First-principles data

zinc-blende CdTe, Cd-site Ru (Ru<sub>Cd</sub>), net spin 0 μB at charge +2 and 1 μB at charge +1 by HISS (remark: from an extrapolated curve; such barriers missed their lab check, and real ones can be far lower) -> classical barrier for electron capture at charge state +2 (configuration-coordinate diagram) 1.56 eV
Mg interstitial in a-Na<sub>2</sub>Si<sub>2</sub>O<sub>5</sub>, charge 0, mean over cells' lowest sites by DD-PBE0 on r2SCAN geometries (remark: not checked against measurements; a learned potential made the glass) -> incorporation energy relative to an isolated Mg atom -1.47 eV
near-interface As vacancy at Al<sub>2</sub>O<sub>3</sub> on As-terminated GaAs(001), 6.5 Å into the GaAs from interface 1, the upper As-terminated (001) face of GaAs against Al2O3, at a site bonded to 4 Ga by r2SCAN meta-GGA (remark: one site in one model; the defect moves or rebonds away from this site; not converged with the cell's size; the same calculation in HSE06 missed its lab check) -> Fermi level position above the GaAs VBM where the stable charge state changes between -1 and -3 0.50 eV
clean (-111) face of ZrO<sub>2</sub> in the monoclinic phase, Ta atom (bonded to 5 N, and to O of the surface) of intact adsorbed Ta(NMe2)5, coverage 0.75 per nm² by r2SCAN on r2SCAN+rVV10 geometries (remark: partly dissociated, with a bond stretched by over 18%) -> atoms-in-molecules (AIM) charge on Ta in the ground state 2.66 e, final-state Bader charge of Ta, including the core-hole charge 2.38 e, adsorbate Bader electron gain in the core-hole state (overstates charge transfer) 0.28
transition state for diffusion of F into the Si-terminated hexagonal MoSi2(10-11) surface, the most weakly bound atom of an adsorbed layer of 5.6 F atoms/nm² (4 per cell), with the others left on the surface, between its most stable site up to 2.15 Å deep and that 2.15 to 4.3 Å deep by rev-vdW-DF2 (remark: the saddle leads to a state with a displaced host atom) -> largest F-induced displacement of a host atom (all F atoms in the cell combined) 1.20 Å, energy cost of the host-lattice distortion caused by all F atoms in the cell together 3.69 eV
cubic RuTi (Pm-3m, #221), Re impurity, rich limits set by the pure elements or spontaneous vacancies, ignoring other compounds by PBEsol on r2SCAN geometries (remark: the same calculation in r2SCAN missed its lab check; may not be converged with the cell's size; this route is in doubt) -> equilibrium activation energy for diffusion by the Ti vacancy mechanism, relative to its most stable site (Ru-rich limit) 6.10 eV, activation energy for Ti-vacancy-mediated diffusion at equilibrium under Ti-rich conditions, referenced to the most stable site 10.63 eV
amorphous GaZnO_x (Ga/Zn = 1/1), O atom (bonded to 1 Ga and 3 Zn; 3.61 Å from the defect) at an O vacancy (charge 0; the missing O was bonded to 1 Ga and 2 Zn; nearest metals Zn at 1.4 Å, Ga at 1.7 Å, Zn at 1.9 Å, Ga at 3.1 Å and Ga at 3.4 Å) by HSE06 on r2SCAN geometries (remark: such values missed their lab check; a learned potential made the glass) -> nuclear quadrupole coupling constant C_Q of ¹⁷O -3.42 MHz
cubic RuSi (Pm-3m, #221), Ru-site Fe (Fe<sub>Ru</sub>), rich limits set by the pure elements or spontaneous vacancies, ignoring other compounds by PBEsol on r2SCAN geometries (remark: not checked against measurements) -> dissolution energy of Fe from bulk Fe (Ru-rich) 0.00 eV, dissolution energy of Fe from bulk Fe (Si-rich) -0.92 eV
amorphous GaZnO_x (Ga/Zn = 2/1), Zn atom (bonded to 4 O; 3.30 Å from the defect) at an O vacancy (charge +2; the missing O was bonded to 3 Ga; nearest metals Ga at 2.5 Å, Ga at 3.3 Å, Zn at 3.3 Å, Zn at 3.4 Å and Ga at 3.5 Å) by LAK on r2SCAN geometries (remark: such values missed their lab check; a learned potential made the glass; includes a lasting rearrangement of the glass) -> zinc-67 quadrupolar coupling C_Q -17.0 MHz
the reaction ScCp2Cl* → ScCp2* + Cl* on Al/Sc-terminated Al3Sc(111) precovered with 6.9 Cl per nm², 2.03 nm² cell by harmonic transition-state theory on RPBE//rev-vdW-DF2 (remark: the barrier may be too high, as the path starts above the reactants' lowest state; any barrier to entering the layer is left out; may be too fast, as any rise to the separated fragments isn't counted) -> log10 of the unblocked reaction probability per gas-surface encounter at 300 °C (no blocking by the layer) -24.4
an O vacancy with added F near the interface of amorphous Al2O3 on β-Ga2O3(-201), 5.0 Å into the amorphous Al2O3 from interface 1 by HISS (remark: one site in one model; not checked against measurements) -> E<sub>b</sub>(F) at constant q = +1 (vs. free F atom, E<sub>b</sub> > 0 means bound) 7.24 eV, binding energy (positive if bound) relative to a free F atom (Fermi level at the CBM of β-Ga2O3) 6.70 eV
bare GaN(10-10) surface, reaction Al(CH3)3(g) → Al(CH3)2* + CH3* (dissociative adsorption; Al(CH3)2 goes to the N atom and CH3 to the Ga atom) at two top atoms that face each other across a trough (bare Ga and bare N), 1.32 nm² cell by RPBE//r2SCAN+rVV10 (remark: r2SCAN+rVV10 missed its lab check on barriers) -> E<sub>a</sub> (relative to the adsorbed state) 0.00 eV, transition-state energy relative to the separated reactants -0.62 eV, reverse barrier height E<sub>b</sub>,rev 0.50 eV